ordered Cu5Hg2Al0.5Ga0.5 [No. 65]
functional: PET-OMAD-S (machine-learned potential)
remark: doubtful: the cell and its end members may not have kept one structure
formation energy referenced to the I4/mmm phases of Cu5Hg2Al and Cu5Hg2Ga: -0.133 meV per atom